Computed values

We ran r²SCAN+rVV10 on monoclinic Sr$_{3}$MgCdSb$_{2}$Te$_{2}$ [P2/m] and found that its crystal density is 5.00 g/cm^3, its decomposition energy (negative if stable) is 1 meV atom⁻¹ and its crystal binding energy relative to isolated atoms is 3.52 eV per atom.
We ran DFT-r2SCAN on the (100) surface of triclinic Y$_{3}$BiO$_{7}$ [P$\bar{1}$] and found that its surface energy γ is 1.07 J m⁻².
We ran DFT-r2SCAN on Mg4Pd12B [Im-3m] and found that its volume per atom is 14.8 Å³ per atom.
We ran DFT-HSE06 on K2O2 [Cmce] and found that its calculated smallest direct band-gap energy E$_{g}$,dir is 4.25 eV.
When orthorhombic MoCoSi [Pnma] is calculated with DFT-r2SCAN, the compression modulus is 250 GPa.
When CdOsO4 [Cmmm] is calculated with DFT-r2SCAN (remark: with most of the surface rearranged), the mean surface energy of the equilibrium morphology is 0.73 J m⁻², the percentage of total facet area from the dominant form in the equilibrium morphology is 58 %, the flatness of the equilibrium crystal shape is 1.17, the particle elongation (Gibbs–Wulff construction) is 1.01, the sphericity of the equilibrium crystal shape is 0.92 and the formation energy E$_{f}$ of 5 nm NPs is -1.066 eV per atom.
We ran r²SCAN+rVV10 on the (011) surface of orthorhombic Ba$_{2}$SnSe$_{3}$F$_{2}$ [Pnma] and found that its ionization potential is 5.01 eV.
We ran DFT-r2SCAN on rhombohedral LiIrO$_{2}$ [R$\bar{3}$m] and found that its net magnetic moment μ is 0.00 μ_B/atom.
We ran DFT-r2SCAN on orthorhombic Ca$_{2}$Pt$_{8}$P [Amm2] (remark: another defect is cheaper) and found that its minimum site-exchange energy of two unlike atoms is 3.24 eV.
When CsRh8Si8 [P4/m] is calculated with DFT-r2SCAN, the net magnetic moment μ is 0.00 μ_B/atom.
When orthorhombic CuInUS$_{3}$ [Cmcm] is calculated with DFT-HSE06, the calculated energy gap is 1.74 eV.
We ran DFT-r2SCAN on hexagonal Y$_{3}$Ir$_{2}$In$_{3}$ [P$\bar{6}$2m] and found that its volume per atom is 22.9 Å³ per atom.
When hexagonal CsZr$_{3}$Bi$_{5}$ [P6/mmm] is calculated with r²SCAN+rVV10, the volume per atom is 33.5 Å³ per atom.
When the (11-22) surface of Ni2InSb [P-6m2] (sites: 2) is calculated with RPA, on RPBE's structures, the E$_{ads}$^RPA(CO) is -1.19 eV.
We ran DFT-r2SCAN on YCuSe2 [P3m1] and found that its volume per atom is 23.1 Å³ per atom.
We ran PET-MAD corrected by r²SCAN, by classical dynamics on orthorhombic strontium orthostannate (Sr$_{2}$SnO$_{4}$) [Pbam] (element: O, temperature: 1200, vacancies: 2) (remark: perhaps an upper limit) and found that its log₁₀ D*(O) (value or upper bound, 1200 K, 2% O vacancies, MD with a DFT-corrected MLIP) is -6.93 cm²/s.